Calculated properties

Crystal & Theory & Remark & Result \\
\hline
single adatom of Cr at a step of type A (square microfacet) on Ir(111) & transition-state theory on r2SCAN+rVV10 & this method missed its lab check on barriers & jump rate per path parallel to the step at its foot, 25 °C 590 s⁻¹; jump rate per path parallel to the step at its foot, 100 °C 61000 s⁻¹; jump rate per path parallel to the step at its foot, 250 °C 1.2e+07 s⁻¹; jump rate per path parallel to the step at its foot, 400 °C 2.3e+08 s⁻¹ \\
single adatom of In at a step of type A (square microfacet) on Zn(0001) & transition-state theory on PBEsol with r2SCAN+rVV10's prefactor & the same calculation in r2SCAN+rVV10 missed its lab check on barriers; only a scale, as the barrier is under 3 kT & jump rate per path parallel to the step at its foot, 25 °C 7.6e+10 s⁻¹; jump rate per path parallel to the step at its foot, 100 °C 1.3e+11 s⁻¹; jump rate per path parallel to the step at its foot, 250 °C 2.5e+11 s⁻¹; jump rate per path parallel to the step at its foot, 400 °C 3.6e+11 s⁻¹ \\
a single In adatom at a close-packed step of fcc Co(100) & transition-state theory on RPBE & the same calculation in r2SCAN+rVV10 missed its lab check on barriers; only a scale, as the barrier is under 3 kT & jump rate per path parallel to the step at its foot, 250 °C 7.4e+10 s⁻¹; jump rate per path parallel to the step at its foot, 400 °C 1.4e+11 s⁻¹ \\
In adatom at a close-packed Cu(100) step & transition-state theory on RPBE with r2SCAN+rVV10's prefactor & the same calculation in r2SCAN+rVV10 missed its lab check on barriers; only a scale, as the barrier is under 3 kT & jump rate per path parallel to the step at its foot, 250 °C 1.3e+11 s⁻¹; jump rate per path parallel to the step at its foot, 400 °C 2.3e+11 s⁻¹ \\